Formula & Space group & Theory & Reflectance (450 nm) [%] & Reflectance (550 nm) [%] & Reflectance (633 nm) [%] & Reflectance (650 nm) [%] \\
\hline
hexagonal YPdP & P6$_{3}$/mmc & r2SCAN & 40 & 47 & 46 & 47 \\
tetragonal BaLaNiO$_{4}$ & I4mm & r²SCAN+U & 16 & 12 & 14 & 15 \\
trigonal HgSbAs & P3m1 & r²SCAN+rVV10 & 69 & 69 & 63 & 62 \\
orthorhombic WMoRh$_{2}$ & Pmm2 & r2SCAN & 62 & 59 & 56 & 56 \\
trigonal SnGeAsP & P3m1 & r²SCAN+rVV10 & 56 & 53 & 50 & 51 \\
HfAuZn & P-6m2 & r2SCAN & 51 & 56 & 59 & 58 \\
B2 FeRh & Pm-3m & r2SCAN & 59 & 56 & 56 & 57 \\
Ti3TaRh & C2/m & r2SCAN & 52 & 58 & 61 & 61 \\
cubic TmHg & Pm-3m & r2SCAN & 54 & 50 & 50 & 50 \\
Y6Mg5Ge & Cmmm & r2SCAN & 54 & 52 & 56 & 57 \\
monoclinic FeNi & C2/m & r2SCAN & 59 & 61 & 61 & 61 \\
orthorhombic Zr$_{2}$Au$_{3}$Al$_{4}$ & Cmce & r2SCAN & 48 & 49 & 49 & 50 \\